Calculated properties

polar Pca2₁ phase of Hf$_{0.5}$Zr$_{0.5}$O$_{2}$ with 18.8 cat.% Fe and compensating vacancies on 4.69% of O sites, mechanically free, single Hf$_{13}$Zr$_{13}$Fe$_{6}$O$_{61}$ SQS, monodomain, long axis as 1, polarization as 3, sign of P taken from the fluorite reference | HSE06 (remark: not checked against measurements; an electronic state is unsure) | elastic modulus C44 69 GPa | elastic modulus C55 61 GPa | elastic modulus C66 88 GPa
polar Pca2₁ phase of Hf$_{0.5}$Zr$_{0.5}$O$_{2}$ with 3.12 cat.% Zn and compensating vacancies on 1.56% of O sites, biaxially strained (-2%) (111) film, one Zr$_{16}$Hf$_{15}$ZnO$_{63}$ special quasi-random supercell, monodomain state, direction 1 the long axis and direction 3 the polar axis, with P measured from fluorite | PBEsol (remark: not checked against measurements) | elastic modulus C44 81 GPa | elastic modulus C55 86 GPa | elastic modulus C66 121 GPa
Al- and V-codoped o-HfO$_{2}$ (Pca2₁), Al at 3.12% and V at 3.12% of the cation sublattice, mechanically free, single Hf$_{30}$AlVO$_{64}$ SQS, monodomain, long axis as 1, polarization as 3, sign of P taken from the fluorite reference | PBEsol (remark: not checked against measurements) | elastic modulus C44 79 GPa | elastic modulus C55 77 GPa | elastic modulus C66 113 GPa
polar o-HfO$_{2}$ co-doped with cation-site Sc (3.12%) and anion-site H (1.56%), mechanically free, single Hf$_{31}$ScO$_{63}$H SQS, monodomain, long axis as 1, polarization as 3, sign of P taken from the fluorite reference | r²SCAN+rVV10 (remark: not checked against measurements) | elastic modulus C44 96 GPa | elastic modulus C55 98 GPa | elastic modulus C66 138 GPa